DFT results

Task: estimate the r2SCAN+rVV10 result for AgLaCaTe<sub>2</sub>Se in Cmcm.
Answer: elastic modulus c<sub>44</sub> 10.5 GPa, elastic modulus c<sub>55</sub> 21.1 GPa and elastic modulus c<sub>66</sub> 28.5 GPa

Q: What does HSE06 hybrid DFT give for ordered Ba<sub>1.5</sub>Sr<sub>0.5</sub>Si in Pmc2<sub>1</sub>?
A: The theoretical lowest direct bandgap is 0.59 eV and the theoretical band gap including spin-orbit coupling is 0.60 eV.

Q: What does r2SCAN meta-GGA give for Ga<sub>4</sub>Pt<sub>6</sub>Ba in P-6m2?
A: The bulk modulus is 156 GPa.

Task: estimate the r2SCAN+rVV10 result for InSe<sub>3</sub> in P1.
Answer: Pugh's ratio B/G 1.97, longitudinal sound velocity 2.71 km/s, transverse wave speed c<sub>T</sub> 1.49 km/s, mean sound speed 1.66 km/s, Θ<sub>D</sub> 162 K and minimum lattice thermal conductivity 0.34 W/mK

Task: estimate the r2SCAN+U result for cobalt(II) metasilicate in Pbca.
Answer: pressure derivative of the band gap -22.0 meV/GPa, theoretical hydrostatic deformation potential of the gap (dE_g/dlnV) 2.27 eV, theoretical a<sub>V</sub> (lowest direct gap) 1.98 eV, d ln M/d ln V 0.01 and K 103 GPa

Task: estimate the r2SCAN meta-GGA result for RhCoFe<sub>4</sub> in C2/m.
Answer: E<sub>form</sub> -0.17 eV per atom

Q: What does HSE06 hybrid DFT give for Ir<sub>3</sub>YBa<sub>4</sub>O<sub>12</sub> in C2/m?
A: The largest sphere-integrated Ir moment magnitude is 0.61 μ_B and the largest sphere-integrated O moment magnitude is 0.13 μ_B.

Task: estimate the r2SCAN meta-GGA result for Pt<sub>3</sub>PdY<sub>4</sub> in Pm.
Answer: modulus of rigidity 33.7 GPa, modulus of elasticity 91.2 GPa, ν 0.36, volumetric mass density 9.84 g/cc, K 103 GPa and universal anisotropy 0.51

Q: What does r2SCAN+rVV10 give for UNa<sub>5</sub>Se<sub>5</sub> in C2/m?
A: The hole eff. mass (8° from c) is 4.6 m_0, the effective hole mass along a direction tilted 8° from the normal to the b–c plane is 12 m_0 and the effective hole mass parallel to b is 14 m_0.

Q: What does r2SCAN+rVV10 give for GaIn<sub>2</sub>Te<sub>4</sub> in I-42m?
A: The DOS at the Fermi level (SOC included) is 0.32 per eV per atom.

Q: What does r2SCAN meta-GGA give for AcRuAsH in P4/nmm?
A: The principal component of the electric field gradient at the actinium site is -6.68 ×10²¹ V/m², the η<sub>Q</sub>(Ac) is 0.00, the principal component of the electric field gradient at the ruthenium site is 0.51 ×10²¹ V/m², the η<sub>Q</sub>(Ru) is 0.00, the abs(C<sub>Q</sub>) for Ru is 5.70 MHz and the highest ν<sub>NQR</sub>(Ru) is 1.71 MHz.

Q: What does r2SCAN meta-GGA give for Ca5Rh2Bi in I4/mcm?
A: The saturation magnetization is 0.018 T and the spin polarisation P(E<sub>F</sub>) is 6 %.

Q: What does r2SCAN shifted to the HSE06 gap give for GaNb2F11 in Ibam?
A: The optical absorption edge at 1 μm⁻¹ (direct transitions only) is 3.89 eV, the theoretical E<sub>onset</sub> − E<sub>g</sub> is 0.14 eV, the optical absorption edge at 10 μm⁻¹ (direct transitions only) is 4.08 eV, the 589 nm absorption coefficient due to k-conserving transitions is 0.00 per μm and the maximum theoretical PV efficiency for a 0.5-micrometer-thick absorber (direct absorption only) is 0.1 %.

Q: What does r2SCAN+rVV10 shifted to the HSE06 gap give for C<sub>22</sub>H<sub>12</sub>S in P2<sub>1</sub>?
A: The zero-frequency electronic refractive index is 2.21, the ε<sub>inf</sub> is 4.89, the optical constant n at 589 nm is 2.60, the birefringence Δn at long wavelengths is 0.847, the optical anisotropy Δn (589 nm) is 1.494 and the optical absorption edge at 1 μm⁻¹ (direct transitions only) is 2.60 eV.

Task: estimate the r2SCAN meta-GGA result for Ru<sub>4</sub>MgY<sub>5</sub> in P4/mmm.
Answer: reflectance dip wavelength 480 nm and reflectance at the local minimum of the reflection spectrum 38 %

Task: estimate the r2SCAN shifted to the HSE06 gap result for NbCs<sub>3</sub>H<sub>8</sub> in Cm.
Answer: optical absorption edge at 1 μm⁻¹ (direct transitions only) 3.72 eV, theoretical E<sub>onset</sub> − E<sub>g</sub> 0.08 eV, optical absorption edge at 10 μm⁻¹ (direct transitions only) 3.97 eV, 589 nm absorption coefficient due to k-conserving transitions 0.00 per μm and maximum theoretical PV efficiency for a 0.5-micrometer-thick absorber (direct absorption only) 0.5 %